| Crystal | Symmetry | Case | experiment | Theory | Remark | Result |
|---|---|---|---|---|---|---|
| AlB2-type NbB2 | P6/mmm | - | - | r2SCAN | - | volume 9 A^3/atom |
| Ag$_2$Pd$_3$ | P4/mmm | (001) plane strained biaxially by +2% | - | r²SCAN+SOC | - | calculated VBM–CBM gap 0.0 eV |
| ordered Si$_{0.25}$Ge$_{0.75}$ | P3m1 | (0001) plane strained biaxially by +3% | - | Tersoff (force field) | - | volume 23 A^3/atom |
| α-PbO2 | Pbcn | at 4 GPa | PbO2 (β, P42/mnm) at ambient pressure: optical gap 1.7 eV | PBEsol | - | calculated VBM–CBM gap 0.0 eV |
| LaOSe2Te | P4/nmm, #129 | - | - | r2SCAN | - | formation enthalpy -1.8 eV atom⁻¹ |
| Au$_4$ScCa$_3$ | P4/mmm | (001) plane strained biaxially by -4.5% | - | PBEsol | doubtful | strain energy 26.11 meV per atom |
| Ni$_2$Pt$_3$Co$_2$ | I4mm | uniaxial [110] strain of -1.2% | - | HSE06 | doubtful: the cell isn't fully relaxed | DOS within ~0.2 eV of E$_F$ 0.344 states/eV per atom; spin polarisation in the vicinity of the Fermi level -28.78 %; largest local magnetic moment (spin contribution) 2.460 μ_B; strain energy -26.39 meV per atom; tension-positive uniaxial stress 0.052 GPa |
| Sc$_4$Te$_3$S$_4$ | C2/m | constrained to the Y$_4$Te$_3$S$_4$ lattice | - | HSE06 | - | mean NN distance 2.670 Å; average distance from the Sc site to its 7 nearest neighbors 2.936 Å |
| C$_8$H$_6$N$_2$O$_2$Se$_4$ | P-1 | - | - | r²SCAN+D3(BJ)-ATM | - | formation enthalpy -0.1 eV atom⁻¹ |
| Ti$_4$Pb$_2$O$_9$F$_2$ | C2/m | (010) plane strained biaxially by +2% | - | PBEsol | - | harmonic mean of the directional hole effective masses 3.403 m_e; strain energy 4.101 meV per atom; average in-plane normal stress (+ tensile, − compressive) 3.247 GPa |
| Cd$_6$ZnBa | P4/mmm | - | - | HSE06 | - | volume 26 A^3/atom |
| Mo$_2$WTaC$_4$ | P3m1 | - | - | MACE-MPA-0 (machine-learned potential) | - | bulk modulus 390 GPa |
| TlMoCl$_6$ | Fm-3m | - | - | PBEsol | - | formation enthalpy -0.9 eV atom⁻¹ |
| VZr$_5$C$_6$ | C2/m | - | - | r2SCAN | - | distance from zirconium to the closest atom in its first coordination shell 2.306 Å; longest Zr bond length in the first coordination shell 2.394 Å |
| LiLuS2 | R-3m | -3% biaxial strain in the (0001) plane | - | DD-r²SCANH | - | calculated VBM–CBM gap 3.2 eV |
| Ir$_7$Hf | Fm-3m | - | - | GFN1-xTB (tight binding) | without LO-TO splitting | highest Γ-point phonon frequency 140 cm-1 |
| AgRaSCl | P4/nmm | - | - | LDA | - | harmonic mean of the directional hole effective masses 1.168 m_e |
| AlMgCuSe$_3$ | Cm | - | - | SevenNet-l3i5 (machine-learned potential) | - | lowest optical phonon frequency at Γ (imaginary shown as negative) 56.60 cm-1 |
| HfBa$_2$Se$_4$ | P2$_1$/m | under +1.12% shear between [100] and [010] | - | PBEsol | - | m$_e$* 0.63 m_e |
| VMnGaC | P-3m1 | - | - | HSE06 | - | total magnetic moment per atom 0.6 Bohr magnetons per atom |
| CoCuAuNi2 | P4mm | +0.8% biaxial strain in the (001) plane | - | LDA | - | total magnetic moment per atom 0.5 Bohr magnetons per atom |
| Cu3Pt3NiSn | Amm2 | - | - | SevenNet-l3i5 (machine-learned potential) | - | volume 14 A^3/atom |
| Ta2AlC MAX phase | P63/mmc | - | - | HSE12s+SOC | - | volume 14 A^3/atom |
| SnV$_6$Sb | Pm-3 | - | - | HSE06 | - | volume 15 A^3/atom |